Computed values

crystal, system, theory, result
monoclinic hafnium dioxide, "point defect Mn_Hf, charge 0, spin 3/2, about C1 symmetry, nucleus: O with 1 Mn at 1.84 Å and 2 Hf at 2.09 to 2.15 Å, 1.84 Å from the atom with the most spin", PBEsol on HSE06 geometries, isotropic ¹⁷O hyperfine coupling a 0.47 MHz; axial ¹⁷O hyperfine coupling b (A∥ = a + 2b) 4.24 MHz; quadrupole coupling eQVzz/h of ¹⁷O -4.12 MHz; net spin on the atom (in its Voronoi cell) 0.072 electrons
α-quartz silicon dioxide, "B_Si-F_i associate, charge -1, spin 1/2, about C1 symmetry, nucleus: O with 2 Si at 1.66 to 1.84 Å, part of the defect and with the most spin", DD-PBE0 on HSE06 geometries, isotropic ¹⁷O hyperfine coupling a -14.3 MHz; axial ¹⁷O hyperfine coupling b (A∥ = a + 2b) -89.1 MHz; net spin on the atom (in its Voronoi cell) 0.521 electrons
sapphire (aluminium oxide), "point defect V_O, charge +1, spin 1/2, about C2 symmetry, nucleus: O with 4 Al at 1.87 to 1.96 Å, 3.25 Å from the atom with the most spin, mean of 2 alike", PBEsol on HSE06 geometries, isotropic ¹⁷O hyperfine coupling a -22.9 MHz; axial ¹⁷O hyperfine coupling b (A∥ = a + 2b) -4.54 MHz; quadrupole coupling eQVzz/h of ¹⁷O 2.51 MHz; net spin on the atom (in its Voronoi cell) 0.039 electrons